Calculated properties

Q: What does r²SCAN+U give for Fe$_2$Mo$_2$O$_7$(SeO$_3$)$_2$·H$_2$O (C2/c)?
A: The compression modulus is 49 GPa.